First-principles data

Q: What does vdW-DF-C09 give for α-BaSnP2O8 (uniaxial [010] strain of -4.5%) (remark: doubtful)?
A: The hole effective mass m_h* harmonically averaged over directions is 1.855 m_0.

Task: estimate the PBEsol result for PbTiO4 (Cmmm) ((001) plane strained biaxially by -1.2%).
Answer: hole effective mass m_h* harmonically averaged over directions 1.714 m_0

Task: estimate the r2SCAN result for GaPO4 (I-4) (remark: doubtful).
Answer: hole effective mass m_h* harmonically averaged over directions 4.591 m_0

Q: What does PBE+D3 give for Al5PAs3Sb (R3m)?
A: The hole effective mass m_h* harmonically averaged over directions is 0.288 m_0.

Task: estimate the r2SCAN result for Mo2S3Se (P3m1) (shear strain of +1.2% between the [11-20] and [0001] directions).
Answer: hole effective mass m_h* harmonically averaged over directions 0.742 m_0

Task: estimate the LDA result for ScInC3N6 (R3c).
Answer: hole effective mass m_h* harmonically averaged over directions 1.257 m_0

Task: estimate the PBEsol result for Ga5AlP6 (Cm).
Answer: hole effective mass m_h* harmonically averaged over directions 0.285 m_0

Q: What does PBE give for rorisite (CaFCl) (P4/nmm) ((100) plane strained biaxially by +3.6%) (remark: doubtful)?
A: The hole effective mass m_h* harmonically averaged over directions is 6.676 m_0.

Q: What does LDA give for IrAsS (Pmn21)?
A: The hole effective mass m_h* harmonically averaged over directions is 0.436 m_0.

Q: What does GFN1-xTB (tight binding) give for W3MoS8 (Imm2) (uniaxial [100] strain of -1%)?
A: The hole effective mass m_h* harmonically averaged over directions is 0.763 m_0, the energy relative to the unstrained structure is 0.996 meV atom⁻¹ and the tension-positive uniaxial stress is -1.894 GPa.

Task: estimate the GLLB-SC result for Fe2GeS2Se (Pc) (under uniaxial strain of -2.4% in the [001] direction, other dimensions fixed).
Answer: hole effective mass m_h* harmonically averaged over directions 0.538 m_0

Q: What does TASK give for Zn4Te2SSe (Amm2)?
A: The hole effective mass m_h* harmonically averaged over directions is 0.310 m_0.